Simulation summary

r2SCAN + defect scattering theory gives off-center substitutional Si at the Zr site in ZrSi [#63] (remark: not checked against measurements) an isotropic average of the dilute-limit defect resistivity per at.% of 35.9 μΩ cm per at.%, a specific residual resistivity along the a axis (dilute limit) of 43.4 μΩ cm per at.%, a dρ_0,b/dc (c → 0) of 34.7 μΩ cm per at.% and a c-axis residual resistivity per atomic percent in the dilute limit of 29.5 μΩ cm per at.%.
PBEsol + defect scattering theory predicts that Mn on Si's site in CoSi2 [Fm-3m] (remark: not checked against measurements; it's magnetic in only some functionals) has a dilute-limit defect resistivity per at.% of 20.0 μΩ cm per at.%.
RPBE + defect scattering theory gives off-center substitutional Cl at the Mo site in Mo<sub>5</sub>Si<sub>3</sub> [#140] (Mo 4b site) (remark: not checked against measurements) an isotropic average of the dilute-limit defect resistivity per at.% of 57.6 μΩ cm per at.%.
RPBE + defect scattering theory predicts that chlorine on the silicon site in Ni<sub>3</sub>Si [#221] (remark: not checked against measurements) has a dilute-limit defect resistivity per at.% of 47.0 μΩ cm per at.%.
PBEsol + defect scattering theory gives nickel on the tungsten site in WSi<sub>2</sub> [#139] (remark: not checked against measurements; only the initial slope, as a whole at.% may add far less) an isotropic average of the dilute-limit defect resistivity per at.% of 74.6 μΩ cm per at.%.
RPBE + defect scattering theory predicts that Co on Ti's site in TiSi [Pnma] (remark: not checked against measurements; only the initial slope, as a whole at.% may add far less; it's magnetic in only some functionals) has an isotropic average of the dilute-limit defect resistivity per at.% of 200 μΩ cm per at.%.
r2SCAN + defect scattering theory predicts that silver on the silicon site in CoSi [#198] (remark: not checked against measurements; only the initial slope, as a whole at.% may add far less; may not be converged with the cell's size; it's magnetic in only some functionals) has a dilute-limit defect resistivity per at.% of 654 μΩ cm per at.%.
LAK + defect scattering theory gives off-center Cl on Si's site in W5Si3 [I4/mcm] (the 4a Si site) (remark: not checked against measurements; spin-orbit coupling would change it) an isotropic average of the dilute-limit defect resistivity per at.% of 39.9 μΩ cm per at.%.
RPBE + defect scattering theory predicts that off-center substitutional O at the Si site in LuSi [#63] (remark: not checked against measurements; another form has nearly the same energy) has an isotropic average of the dilute-limit defect resistivity per at.% of 50.9 μΩ cm per at.%.
PBEsol + defect scattering theory gives In on Si's site in TiSi2 [Fddd] (with a the shortest axis and c the longest) (remark: not checked against measurements) an isotropic average of the dilute-limit defect resistivity per at.% of 5.79 μΩ cm per at.%.
r2SCAN + defect scattering theory gives iridium on the ruthenium site in RuAl [#221] (remark: not checked against measurements; spin-orbit coupling would change it) a dilute-limit defect resistivity per at.% of 0.343 μΩ cm per at.%.
PBEsol + defect scattering theory predicts that a substitutional cobalt atom in Ag [#225] (remark: the functionals differ widely) has a dilute-limit defect resistivity per at.% of 6.10 μΩ cm per at.%.